Computed values

- KGaS2 (I-42d): PET-OMAD-S (machine-learned potential) second-order elastic constant C11 75.84 GPa, second-order elastic constant C12 27.28 GPa, second-order elastic constant C13 22.41 GPa, second-order elastic constant C33 25.32 GPa, second-order elastic constant C44 15.54 GPa
- Y4Hf3 (I4/mmm), +1% biaxial strain in the (001) plane: DFT-HSE06 energy difference ΔE with respect to the unstrained lattice 2.050 meV/atom, mean in-plane stress σ_∥ (positive = tensile) 0.881 GPa
- C16H10ZnN4O2 (P-1), at 4 GPa: PBE0 calculated min. direct gap 3.957 eV
- TaRu2Al5 (I4/mmm): DFT-r2SCAN DOS within ~0.2 eV of E_F 0.597 states/eV per atom, shear modulus (VRH average) 92.88 GPa, Hill-averaged Young's modulus 232.2 GPa, second-order elastic constant C11 293.3 GPa, second-order elastic constant C12 79.53 GPa, second-order elastic constant C13 108.9 GPa
- Hf2ReS3Se3 (Cm), -0.5% biaxial strain in the (001) plane: HSE06+D3(BJ) calculated bandgap energy 0.0 eV
- YSc4InN6 (P3m1): DFT-PBEsol lowest q = 0 optical phonon frequency ν_opt (minus sign if imaginary) 86.53 cm⁻¹
- HfNiGa2 (Cmcm): SevenNet-0 (machine-learned potential) shear modulus (VRH average) 31.30 GPa, Hill-averaged Young's modulus 87.19 GPa, Poisson's ratio (Hill) 0.393, v_L (polycrystal) 4.171 km/s, transverse acoustic velocity v_T in polycrystalline form 1.753 km/s, θ_D^el 237.5 K
- Mg2ZnCdO4 (C2/m): DFT-HSE06 median optical transition energy 10.76 eV
- Na2LaSbTe3S (Pm): DFT-HSE06 calculated bandgap energy 1.6 eV
- NbVS2Se2 (P-3m1), spins alternating (0001) planes: r²SCAN+rVV10 calculated bandgap energy 0.0 eV
- PtSeS (Pm), Pm order with 46% unlike pairs: TM (remark: doubtful: it includes the strain energy of another functional's geometry) relative energy taking the P2/m atomic ordering with 67% unlike-species pairs as zero 5.048 meV/atom
- ordered HgGe0.5Si0.5As2 (Aem2): DFT-HSE06 calculated bandgap energy 0.0 eV
- Fe3Zn (Fm-3m): DFT-r2SCAN cell volume per atom 12 A^3/atom
- MnPt2Ni4 (C2/m): DFT-r2SCAN cell volume per atom 13 A^3/atom
- C12H12N2Te2 (P-1): DSH calculated min. direct gap 3.323 eV
- LaPd (P6_3/mmc): HSE12s+SOC DOS within ~0.2 eV of E_F 0.618 states/eV per atom, mean carrier speed at the Fermi energy 4.899 10⁵ m/s
- X2-Y2SiO5, +1% biaxial strain in the (001) plane: DFT-r2SCAN electron band mass 0.58 m_e
- LiZrCoPb (P4222): HSE12 total magnetic moment per atom 0.4 μ_B/atom
- BeZn3TeS3 (Ima2): DFT-HSE06 absorption edge at α = 10 μm⁻¹ 4.157 eV, power reflection coefficient at 589 nm 18.64 %, 589 nm refractive index 2.520, optical constant k at λ = 589 nm 0.007, 193 nm refractive index 3.348, optical constant k at λ = 193 nm 2.095
- ordered Al0.5Ga0.5Te (P4/nmm), -1% biaxial strain in the (001) plane: DFT-r2SCAN (remark: doubtful: the k-mesh, or the interpolation on it, may be too coarse) DOS within ~0.2 eV of E_F 0.416 states/eV per atom
- POF (P41212): DFT-r2SCAN cell volume per atom 16 A^3/atom
- Nb3Ru4Sn (R-3m): PET-MAD-S 1.6 (machine-learned potential) lowest q = 0 optical phonon frequency ν_opt (minus sign if imaginary) 89.01 cm⁻¹
- Ta7Mo (Pmmm): MACE-MPA-0 (machine-learned potential) (remark: without LO-TO splitting) top zone-centre optical mode 174 cm⁻¹
- Bi2Si3O9 (P6_3/m), +0.75% biaxial strain in the (10-10) plane: DFT-PBEsol cell volume per atom 14 A^3/atom
- ordered Rb0.5K0.5PbBi (P3m1): DFT-PBEsol shear modulus (VRH average) 9.84 GPa, Hill-averaged Young's modulus 25.12 GPa, second-order elastic constant C11 34.21 GPa, second-order elastic constant C12 14.96 GPa, second-order elastic constant C13 12.52 GPa, second-order elastic constant C33 23.76 GPa
- K2HfCu2S4 (C2/m): DFT-r2SCAN (remark: doubtful: the gap is so narrow that the bands may be inverted) orientationally averaged effective hole mass (harmonic average) 0.765 m_e
- IrRu4Ag3 (P3m1): DFT-PBEsol density 13.14 g/cm³, average nearest-neighbor distance ⟨d_NN⟩ 2.653 angstrom, unit-cell edge length a 2.729 angstrom, lattice constant c 18.02 angstrom, ⟨d⟩ from the Ru site to its 12 NNs 2.688 angstrom
- CoNi12Au3 (P4/mmm), on the lattice of CoNi12Cu3: DFT-HSE06 (remark: doubtful: the cell isn't fully relaxed) total magnetic moment per atom 0.7 μ_B/atom
- LaH3 (P6_3/mmc): DFT-HSE06 calculated bandgap energy 1.1 eV; vs experiment: LaH3 (Fm-3m): optical gap = 1.87 eV
- MgCd3Te4 (R3m): vdW-DF-C09 calculated min. direct gap 0.997 eV
- CrV2CN2 (Fmmm), +1% biaxial strain in the (001) plane, other dimensions held: MACE-MPA-0 (machine-learned potential) energy difference ΔE with respect to the unstrained lattice 3.791 meV/atom, mean in-plane stress σ_∥ (positive = tensile) 6.848 GPa
- spinel Ni2GeO4: DFT-r2SCAN shear modulus (VRH average) 89.00 GPa, Hill-averaged Young's modulus 234.0 GPa, second-order elastic constant C11 319.9 GPa, second-order elastic constant C12 156.1 GPa, second-order elastic constant C44 94.08 GPa, maximum local spin moment 1.677 μB; vs experiment: ordered moment = 2.2 μB (spinel, for Ni, neutron diffraction)